* diamond-cubic Si, vacancy-assisted diffusion of substitutional Sb on Si sites, 1+ charge state: r2SCAN migration energy (Em) for three-dimensional transport 1.22 eV